Calculated properties

Compound & Space group & System & Functional & Remark & Result \\
\hline
Mg$_2$Au$_9$ & P-1 & neutral magnesium vacancy, 33-atom cell, Mg-rich & GGA-PBEsol & - & ΔE$_f$ 2.29 eV \\
Ti2TaFe & P4/mmm & - & optB86b-vdW & doubtful: it includes the strain energy of another functional's geometry & E$_f$ -0.20 eV atom⁻¹ \\
Mo2Se3Te & C2/m & - & rVV10 & doubtful & electron effective mass 0.64 m_0 \\
MoPd4 & R-3m & (10-11) surface, 7.1 Å film & r²SCAN+D3(BJ)-ATM & - & surface energy σ 2.25 J m⁻² \\